DFT results

Compound	Space group	System	Method	Remark	Result
LaNdH6	R-3m	+0.75% biaxial strain in the (0001) plane	LDA	-	magnetic moment 0.39 μB per atom
rhombohedral TaNbCN	R3m	+1.5% (11-20) biaxial strain	LDA	-	volume 10.9 Å³ per atom
MgCdCo2O4	R3m	-	PET-OMat-S (machine-learned potential)	without LO-TO splitting	highest zone-center phonon 568 cm⁻¹
trigonal GaAlSb2	P3m1	+1% (11-20) biaxial strain	B3LYP	-	calculated band gap 1.12 eV
NbRu	P4/mmm	at 12 GPa	GGA-PBE	without LO-TO splitting	highest zone-center phonon 168 cm⁻¹
monoclinic GeSi2O6	C2	with the lattice vectors of ZrSi2O6	GGA-PBEsol	-	mean distance to the nearest neighbour 1.657 Å; mean distance from the Ge site to its 4 nearest neighbours 1.775 Å
stannite Cu2HgSnSe4	I-42m	+1.5% shear strain between [001] and [110]	GGA-PBE	-	energy relative to the unstrained cell 0.519 meV/atom; shear stress 0.426 GPa
monoclinic MoSn2S6	C2/m	+2% strain applied along the [100] axis	r2SCAN+rVV10	-	magnetic moment 0.17 μB per atom
Mg3MnO4	C2/m	+0.75% uniaxial strain along [001]	rigid-ion Morse (force field)	-	energy relative to the unstrained cell 0.401 meV/atom; uniaxial stress, positive in tension 1.733 GPa
monoclinic Mg2GeSiO6	Cc	-	LDA	-	electron effective mass 0.44 electron masses
tetragonal TaNbC2	P4/mmm	-	SevenNet-0 (machine-learned potential)	-	energy relative to the R-3m order -0.590 meV/atom
trigonal Al3Te2S	P-3m1	-	r²SCAN	-	density 4.590 g/cm³; mean distance to the nearest neighbour 2.769 Å; lattice constant a 4.005 Å; lattice constant c 9.591 Å; mean distance from the Al site to its 6 nearest neighbours 2.815 Å
hexagonal WMoS4	P-6m2	-	PBE+D3(BJ)	-	lowest optical phonon at the zone centre (negative if imaginary) 33.86 cm⁻¹; mean electronic relative permittivity 12.18; long-wavelength refractive index (mean over directions) 3.489
cubic In2O	Pn-3m	-	AM05	-	volume 22.0 Å³ per atom
orthorhombic AuFeSe2	Amm2	-	GGA-PBEsol	doubtful	density of states within about 0.4 eV of the Fermi level 0.601 states/eV per atom
tetragonal SrPbHf2O6	P4/mmm	-	GGA-PBE	-	volume 14.4 Å³ per atom